Computed values

At the PET-OMAD-S+D3(BJ) (machine-learned potential) level, a sheet of Sc$_6$Se$_3$Te$_4$S$_2$ (remark: doubtful: the cell and its end members may not have kept one structure) shows a ΔE$_{mix}$ vs. isostructural 2D Sc$_2$SeTe$_2$ and 2D Sc$_2$SeS$_2$ of 27.54 meV/atom.
At the PBEsol level, a sheet of Sc$_4$Se$_2$Te$_3$S shows a ΔE$_{mix}$ vs. isostructural 2D Sc$_2$SeTe$_2$ and 2D Sc$_2$SeS$_2$ of 33.40 meV/atom.
According to HSE03, a sheet of Sc$_6$Se$_3$TeS$_5$ (remark: doubtful: it includes the strain energy of another functional's geometry) has a ΔE$_{mix}$ vs. isostructural 2D Sc$_2$SeTe$_2$ and 2D Sc$_2$SeS$_2$ of 4.503 meV/atom.
At the HSE03 level, a sheet of Sc$_6$Se$_3$Te$_2$S$_4$ (remark: doubtful: it includes the strain energy of another functional's geometry) shows a ΔE$_{mix}$ vs. isostructural 2D Sc$_2$SeTe$_2$ and 2D Sc$_2$SeS$_2$ of 29.47 meV/atom.
According to PBE, a sheet of Sc$_4$Se$_2$TeS$_3$ (remark: doubtful: it includes the strain energy of another functional's geometry) has a ΔE$_{mix}$ vs. isostructural 2D Sc$_2$SeTe$_2$ and 2D Sc$_2$SeS$_2$ of 4.121 meV/atom.
At the PBEsol level, a free-standing 2D crystal of Sc2SeTeS shows a ΔE$_{mix}$ vs. isostructural 2D Sc$_2$SeTe$_2$ and 2D Sc$_2$SeS$_2$ of 42.56 meV/atom.